zincblende indium phosphide in F-43m, #216, (1 1 0) surface plane, 8.3 Å thick film by vdW-DF2 -> calculated direct band gap 1.336 eV [experimental value: InP (F-43m): band gap 1.3 eV (p-type)]
scheelite-type rubidium pertechnetate in I41/a, #88 by HSE06 -> calculated direct band gap 4.910 eV